Calculated properties

Within r2SCAN+rVV10, one He atom in amorphous silicon oxycarbide with 9% C and no H (modelled as Si42C10O64) (remark: not checked against measurements; the glass is a bond-switching model; in some cells the top is approximate, as no saddle converged) is found to have an activation energy for permeation, from the gas phase to the top of the easiest path through the glass (median of 5 cells) of 0.12 eV, a permeation activation energy E$_{P}$ including zero-point energy (highest point of the easiest path across the glass, gas-phase reference, 5-cell median) of 0.15 eV, an activation energy for diffusion, from the most stable site to the top of the easiest path through the glass (median of 5 cells) of 0.16 eV and a migration energy E$_{m}$ including zero-point energy (highest point of the easiest path across the glass, relative to the most stable site, 5-cell median) of 0.18 eV.

Within RPBE, a lone Au adatom on the bare (001) facet of tetragonal W$_{2}$N (isotypic with β-Mo$_{2}$N) (remark: the same calculation in r2SCAN+rVV10 missed its lab check on metal adatoms; the surface is metastable, as it has a lower form) is found to have an adatom adsorption energy E$_{ads}$ (gas-phase atom as zero, negative if bound) of -3.107 eV.

An O atom (bonded to 4 In; 3.64 Å from the defect) at interstitial H (charge +1; as a hydroxyl; nearest metals In at 2.4 Å, In at 2.6 Å, In at 2.8 Å, In at 2.9 Å and In at 3.4 Å) in amorphous In-Ga-Zn oxide (In:Ga:Zn = 3:1:2) was studied in r2SCAN (remark: not checked against measurements; a learned potential made the glass; without the cell's charged background, about 0.2 eV higher per unit of positive charge; with the core hole its sign may differ), where its initial-state O 1s core-level binding energy shift relative to the O average in the defect-free film equals 0.00 eV and its initial-state chemical shift of the O 1s XPS binding energy from the same atom's defect-free value equals 0.26 eV.

rocksalt yttrium monoselenide (after r2SCAN structural relaxation) was studied in r2SCAN (remark: the lattice has imaginary phonons at 295 K in one or more functionals), where its ρλ at constant λ equals 10.7 ×10⁻¹⁶ Ω m².

a pair of neutral Sc and Zn atoms in vacuum (zero of energy at infinitely separated atoms, lowest electronic state obtained) was studied in scalar-relativistic ωB97M-V (remark: not checked against measurements), where its two-body interaction energy at 0.5 Å separation equals 1134.2 eV, its two-body interaction energy at 0.6 Å separation equals 597.1 eV, its two-body interaction energy at 0.7 Å separation equals 341.2 eV, its two-body interaction energy at 0.8 Å separation equals 209.4 eV, its two-body interaction energy at 0.9 Å separation equals 134.2 eV and its two-body interaction energy at 1 Å separation equals 87.48 eV.

gaseous Ru(NH2)2 (name: diamidoruthenium) was studied in B2GP-PLYP-D3(BJ)//ωB97X-D3(BJ) (remark: a ground state's spin is unsure), where its quintet-state electronic energy with respect to the triplet state equals 0.16 eV.

Within transition-state theory on r2SCAN+rVV10 (no better than guessing on published processes), the initial uptake of RuO4 after the inhibitor acetic acid (100 Pa; a full layer wherever it stays) on bare Cu(111) versus methylated amorphous SiO2 (a model of SiOCH), with 2.8 Si-CH3 and 1.4 OH per nm² (precursor at 10 Pa) (remark: this method missed its lab check on sticking probabilities; first steps on ideal surfaces, not a film's selectivity; one patch of a glass that a learned potential made; the limits are for a further step that takes 1 s or no time; the slab may have a lower form; this approach missed its lab check on selectivity; uptake on Cu(111) is rough; uptake on SiOCH may be too low) is found to have a log10 uptake-rate ratio, Cu(111) over SiOCH, at 150 °C (lower bound) of 7.9, a log10 uptake-rate ratio, Cu(111) over SiOCH, at 250 °C (lower bound) of 3.8, a log10 uptake-rate ratio, Cu(111) over SiOCH, at 350 °C (lower bound) of 2.0, an upper bound for the uptake rate on Cu(111) relative to that on SiOCH, as log10, at 150 °C of 12.5, an upper bound for the uptake rate on Cu(111) relative to that on SiOCH, as log10, at 250 °C of 10.9 and an upper bound for the uptake rate on Cu(111) relative to that on SiOCH, as log10, at 350 °C of 10.6.

K on Zn's site in wurtzite ZnO (P63mc) (in its lowest form at each charge) was studied in HSE06 (remark: not checked against measurements), where its change in charged-state formation energy at E$_{F}$ = VBM, q = -1, hydrostatic ΔV/V = -1.5% equals 167 meV, its change in charged-state formation energy at E$_{F}$ = VBM, q = -1, hydrostatic ΔV/V = +1.5% equals -166 meV, its E$_{form}$(ε$_{biax}$ = -2%) − E$_{form}$(ε$_{biax}$ = 0), (001) plane, q = -1, E$_{F}$ = E$_{V}$ equals 215 meV, its E$_{form}$(ε$_{biax}$ = +2%) − E$_{form}$(ε$_{biax}$ = 0), (001) plane, q = -1, E$_{F}$ = E$_{V}$ equals -261 meV, its change in defect formation energy at -1% strain under uniaxial stress along [100] for charge state -1, most favorable orientation, Fermi level at the VBM equals 15 meV and its change in defect formation energy at +1% strain under uniaxial stress along [100] for charge state -1, most favorable orientation, Fermi level at the VBM equals -52 meV.

one W atom on free-standing monolayer 1H-MoSe2 with two neighbouring empty Se columns was studied in RPBE on r2SCAN+rVV10 geometries (remark: the same calculation in r2SCAN+rVV10 missed its lab check; a lower state that displaces an atom of the sheet isn't counted), where its E$_{ads}$ at the most favorable site, referenced to the isolated atom, positive for binding equals 5.87 eV and its energy at the most stable site relative to an adatom on the pristine sheet equals -4.89 eV.

Within scalar-relativistic CCSD(T), a pair of neutral Rb and Nb atoms in vacuum (energies in the center-of-mass system, collision at zero impact parameter, lowest state found) (remark: not checked against measurements; less sure, as one determinant describes the pair poorly) is found to have a classical turning point at 1 eV of 2.281 Å and a classical turning point at 3 eV of 2.035 Å.

Within PBE0-D3(BJ)//ωB97X-D3(BJ), the gas-phase dissociative electron attachment e⁻ + Se(SMe)2 → Se(SMe)⁻ + SMe (remark: not checked against measurements) is found to have a 0 K thermochemical threshold energy of 0.39 eV.

The reaction HfCp(NMe2)3 → C11H22HfN3* + H* (by C-H scission; HfCp(NMe2)3 = (cyclopentadienyl)tris(dimethylamido)hafnium) at a full inhibitor layer of 1,3-dimethylimidazol-2-ylidene (bound by IMe → C5H7N2* + ½ H2; 3.4 per nm²) on W(110) (clean surface) (lateral cell area 1.48 nm², under 10 Pa of gas) was studied in transition-state theory on r2SCAN+rVV10 (remark: not checked against measurements; an unconfirmed saddle; with estimated vibrations), where its Arrhenius activation energy E$_{a}$ with the adsorbed state as initial state, T = 250 °C equals 1.69 eV, its log10 of the attempt frequency for reaction from the adsorbed state in s⁻¹ at 250 °C equals 8.2, its base-10 logarithm of the unimolecular rate constant from the adsorbed state in s⁻¹ at 250 °C equals -8.1 and its decadic logarithm of the reaction probability per incident molecule at 250 °C equals -20.3.

a single Rh adatom at an A-type step on Rh(111) with 50% Ge in the edge row, at every other site was studied in transition-state theory on RPBE with PBEsol's prefactor (remark: the same calculation in r2SCAN+rVV10 missed its lab check on barriers; the adatom is metastable, as it's lower once it enters or rearranges the surface; the added element's arrangement is assumed), where its hop frequency per pathway for crossing the descending step at 25 °C equals 94 s⁻¹, its hop frequency per pathway for crossing the descending step at 100 °C equals 12000 s⁻¹, its hop frequency per pathway for crossing the descending step at 250 °C equals 3.2e+06 s⁻¹ and its hop frequency per pathway for crossing the descending step at 400 °C equals 6.9e+07 s⁻¹.

The reaction Sn(acac)* + 3 F* → Sn vacancy + SnF3(acac)(g) at a top Sn atom (originally bonded to 6 F) on SnF$_{4}$(001) (1.65 nm² slab cell) was studied in rev-vdW-DF2//r2SCAN+rVV10 (remark: not checked against measurements), where its desorption energy of the etching product equals 3.45 eV.

Within rev-vdW-DF2//r2SCAN+rVV10, the reaction O-H* + Ti(OiPr)4 → O-Ti(OiPr)3* + iPrOH (first ligand exchange) on hydroxylated monoclinic HfO$_{2}$($\bar{1}$11) with 2.3×10¹⁴ cm⁻² terminal and 2.3×10¹⁴ cm⁻² bridging OH groups (in-plane supercell area 1.31 nm²) (remark: r2SCAN+rVV10 missed its lab check on barriers) is found to have a surface reaction barrier from the adsorbed reactant, E$_{act}$ of 0.71 eV, an energy of the transition state above the separated reactants of -2.02 eV and an activation energy of the reverse reaction starting from the adsorbed products of 0.10 eV.

Within HSE06-D3(BJ)//r2SCAN+rVV10, the reaction Ga(CH3)3(g) + H* → Ga(CH3)2* + CH4(g) (exchange with a surface group; the molecule's C atom bonds to the surface group's H atom, and the rest of the molecule stays on the surface) at a surface N atom on H-covered (000$\bar{1}$) surface of GaN (three out of four top-layer atoms carry H, 1.05 nm² simulation cell) (remark: not checked against measurements) is found to have a pre-reaction adsorption energy, negative when bound of -1.94 eV, a reaction energy after desorption of the gaseous product, relative to the separated reactants of -1.09 eV, a pre-desorption reaction energy, from separated reactants to adsorbed products of -1.29 eV and an energy of desorption of the gaseous product of 0.20 eV.

Hf$_{0.5}$Zr$_{0.5}$O$_{2}$ in the tetragonal P42/nmc phase with 12.5% gallium and 12.5% tantalum substitution on the cation sublattice (σ = 0, single SQS configuration, Hf$_{12}$Zr$_{12}$Ga$_{4}$Ta$_{4}$O$_{64}$) was studied in r2SCAN+rVV10 (remark: not checked against measurements), where its pseudocubic lattice parameter, shortest axis equals 5.022 Å, its length of the middle pseudocubic axis equals 5.025 Å and its maximum pseudocubic lattice parameter equals 5.227 Å.

Hf$_{3}$Al$_{3}$C$_{5}$ (P6$_{3}$/mmc, no. 194) (after r2SCAN structural relaxation) was studied in HSE06, where its Fermi velocity averaged over the Fermi surface equals 10.0 ×10⁵ m/s.

An N atom (bonded to 2 C and Si, and to Zr of the surface; one of 2 alike) of intact adsorbed SiMe2(NMe2)2 on hydroxyl-covered monoclinic ZrO$_{2}$($\bar{1}$11) with a bridging OH density of 4.5 × 10¹⁴ cm⁻² (adsorbed at a surface density of 0.75 × 10¹⁴ per cm²) was studied in HSE06 ΔSCF on r2SCAN+rVV10 geometries (remark: its lab check passed, but had no case like this; a bond of the surface opens), where its N 1s binding energy (referenced to the vacuum level of the adsorbate-free surface, calibrated to one measured line) equals 403.96 eV.

Si-doped SrTiO$_{3}$ perovskite (1 Si replacing Ti per 8 f.u.) (fully relaxed, R$\bar{3}$, pseudocubic setting, a ≤ b ≤ c) was studied in LDA (remark: the same calculation in PBEsol on the r2SCAN+rVV10 structure missed its lab check), where its clamped-ion permittivity ε$_{∞}$,a equals 6.05, its relative permittivity at optical frequencies for E ∥ b equals 6.05 and its optical-frequency dielectric constant for E ∥ c equals 6.05.

A free-standing 3.02 nm thick (111) film of CoAl (Pm-3m) (37 atomic layers, both faces Al-terminated, 300 K, current along [10-1], by projection on atomic spheres) was studied in PBEsol, where its ballistic conductance projected onto layer 13 from the top (Al), normalised to the total equals 0.2 %, its ballistic conductance projected onto layer 14 from the top (Co), normalised to the total equals 5.0 %, its ballistic conductance projected onto layer 15 from the top (Al), normalised to the total equals 0.2 %, its ballistic conductance projected onto layer 16 from the top (Co), normalised to the total equals 5.0 %, its ballistic conductance projected onto layer 17 from the top (Al), normalised to the total equals 0.2 % and its ballistic conductance projected onto layer 18 from the top (Co), normalised to the total equals 4.7 %.

Within transition-state theory on HSE06-D3(BJ)//r2SCAN+rVV10, the reaction GeH4(g) → GeH3* + H* (dissociative adsorption) at the two atoms of one dimer (bare Si and bare Si) on clean dimer-reconstructed Si(001)-2×1, four dimers per supercell (in-plane supercell area 1.18 nm²) (remark: r2SCAN+rVV10 missed its lab check on barriers) is found to have a log10 of the rate coefficient in s⁻¹ for crossing the barrier out of the adsorbed state at 800 °C of 10.5 and a log10 of the rate coefficient in s⁻¹ for crossing the barrier out of the adsorbed state at 1000 °C of 10.8.

the reaction CH$_{3}$NH$_{2}$(a) → CH$_{2}$NH$_{2}$(a) + H(a) on PtSi(011), Si termination, b < a < c axis convention was studied in optB88-vdW//rev-vdW-DF2 (remark: not checked against measurements), where its Δ$_{r}$E for separately adsorbed species equals 0.03 eV.

Within PBEsol, antisite disorder in Pt2Si (I4/mmm) (long-range order parameter 0.75, where 1 is ordered and 0 random) (remark: even the perfect host changes shape in PBEsol, so it may not keep this structure; the lattice partly rebuilt itself on relaxing; a cell changed shape, which a film might not allow) is found to have a minimum Si–Si nearest-neighbor distance of 2.35 Å, a shortest Si–Pt distance of 2.27 Å and a minimum Pt–Pt nearest-neighbor distance of 2.53 Å.

the gas-phase dissociation SiMe2(NMe2)2 → SiMe2(NMe2) + NMe2 was studied in PBE0-D3(BJ)//ωB97X-D3(BJ) (remark: not checked against measurements), where its energy required to break the bond at T = 0 K equals 3.88 eV.

Within DD-PBE0 on r2SCAN geometries, an excess Al atom in non-crystalline MgAl$_{2}$O$_{4}$ (most stable site in each amorphous cell, cell-averaged) (remark: not checked against measurements; a learned potential made the glass; an electronic state is unsure) is found to have a (+/0) thermodynamic transition level above the valence band edge of 6.19 eV.

A Ga atom (bonded to 5 O; 3.48 Å from the defect) at an O vacancy (charge +2; the missing O was bonded to 2 Ga and 1 Zn; nearest metals Ga at 2.0 Å, Zn at 2.4 Å, Ga at 2.9 Å, Ga at 3.0 Å and Ga at 3.1 Å) in amorphous Ga-Zn oxide (Ga:Zn = 5:1) was studied in r2SCAN (remark: not checked against measurements; a learned potential made the glass; includes a lasting rearrangement of the glass; without the cell's charged background, about 0.2 eV higher per unit of positive charge; with the core hole its sign may differ), where its initial-state Ga 1s core-level binding energy shift relative to the Ga average in the defect-free film equals 0.07 eV and its initial-state chemical shift of the Ga 1s XPS binding energy from the same atom's defect-free value equals 0.10 eV.

A C atom (in C3H10N, which has no bond to the surface; bonded to 2 H, N and C) of reacted HNEtMe (turned into C3H10N (with H from the slab, with no bond to the surface)) on α-quartz SiO2(0001) with 9.7 geminal silanols per nm² (coverage 0.70 per nm²) was studied in r2SCAN ΔSCF on r2SCAN+rVV10 geometries (remark: its lab check passed, but had no case like this; other products may be lower), where its C 1s binding energy (referenced to the vacuum level of the adsorbate-free surface, calibrated to one measured line) equals 292.51 eV.

Within HISS, B on Si's site next to interstitial H in beta-Si3N4 (P63/m) (net spin 1 μB at charge -1 and 0 μB at charge -2, in a metastable form at charge -2) (remark: one charge is never the lowest (negative U); it has rearranged away from the named sites; the pair isn't bound at some charges) is found to have a generalised configuration coordinate offset ΔQ between the -1 and -2 charge states of 2.88 amu^½ Å and a max. atomic displacement, -1/-2 of 0.83 Å.

Within transition-state theory on optB88-vdW//r2SCAN+rVV10, the reaction [C6H6N]* + HfCl4 → Cl* + [C6H6N]HfCl3 at a full inhibitor layer of aniline (bound by aniline + OH* → C6H6N* + H2O; 4.2 per nm²) on Cu$_{2}$O(100) with 5.6×10¹⁴ cm⁻² bridging OH (copper native oxide model) (lateral cell area 1.43 nm², under 10 Pa of gas) (remark: not checked against measurements; from a constrained structure, not a true saddle; with estimated vibrations) is found to have an Arrhenius activation energy E$_{a}$ with the adsorbed state as initial state, T = 250 °C of 1.59 eV, a base-10 logarithm of the unimolecular rate constant from the adsorbed state in s⁻¹ at 250 °C of -2.8 and a decadic logarithm of the reaction probability per incident molecule at 250 °C of -15.2.

Within PBE0-D3(BJ), the gas-phase reaction P(NMe2)3 + NH3 → P(NH2)(NMe2)2 + HNMe2 (remark: not checked against measurements; the barrier from the reactants' complex may be much higher) is found to have a one-step barrier height in enthalpy at 298 K with respect to the free reactants of 177.3 kJ/mol and a ΔS‡ (298 K, 1 bar), one step, relative to separated reactants of -168 J/(mol K).

the gas-phase reaction Ti(NMe2)4 + H2 → TiH(NMe2)3 + HNMe2 was studied in transition-state theory on ωB97M(2)//PBE0-D3(BJ) (remark: not checked against measurements), where its log10 of the rate per molecule in s⁻¹ at a co-reactant partial pressure of 100 Pa and 200 °C equals -9.2, its log10 of the rate per molecule in s⁻¹ at a co-reactant partial pressure of 100 Pa and 300 °C equals -7.0 and its log10 of the rate per molecule in s⁻¹ at a co-reactant partial pressure of 100 Pa and 400 °C equals -5.4.